DFT results

Compound	Symmetry	Case	Method	Remark	⁵⁵Mn isotropic hyperfine coupling constant [MHz]	A_aniso(⁵⁵Mn) (A∥ = A_iso + 2A_aniso) [MHz]
gallium nitride (GaN)	-	manganese–hydrogen defect pair (Mn_Ga–H_i), charge +1, spin 2, about Cs symmetry, nucleus: Mn with 4 N at 1.89 to 2.43 Å, 1 H at 1.94 Å and 2 Ga at 2.72 Å, part of the defect and with the most spin	r2SCAN on HSE06 geometries	transition-metal guests' couplings missed their lab check; the orbital term is left out, and may be large	64.0	19.6
hexagonal lanthanum oxide	P-3m1, No. 164	manganese dopant on a lanthanum site (MnLa), charge -1, spin 5/2, about C3v symmetry, nucleus: Mn with 4 O at 2.08 to 2.15 Å, part of the defect and with the most spin	DD-PBE0 on HSE06 geometries	transition-metal guests' couplings missed their lab check; the orbital term is left out, and may be large	-115	-1.80
3C-silicon carbide	F-43m, No. 216	manganese dopant on a silicon site (MnSi), 3C polytype, charge +1, spin 1, about Td symmetry, nucleus: Mn with 4 C at 1.92 Å, part of the defect and with the most spin	r2SCAN on HSE06 geometries	transition-metal guests' couplings missed their lab check; may be spin-contaminated; the orbital term is left out, and may be large	-27.5	0.00
beta-Ga2O3	C2/m	Mn on Ga's site, charge -1, spin 5/2, on the Ga site with 6 O at a mean 2.00 Å, about Cs symmetry, nucleus: Mn with 6 O at 2.06 to 2.25 Å, part of the defect and with the most spin	r2SCAN on HSE06 geometries	transition-metal guests' couplings missed their lab check; the orbital term is left out, and may be large	-130	-0.89